First-principles data

Task: estimate the r²SCAN result for TiFeSi (P-62m).
Answer: formation energy -0.65 eV per atom

Task: estimate the r²SCAN+rVV10 result for zinc-blende MnSe (F-43m).
Answer: bulk modulus 54 GPa

Task: estimate the r²SCAN result for CsTlAl2O4 (R3, no. 146).
Answer: volume 16.0 Å³ per atom

Q: What does r²SCAN+rVV10 give for YC7I2 (C2/m, no. 12)?
A: The formation energy is -0.44 eV per atom.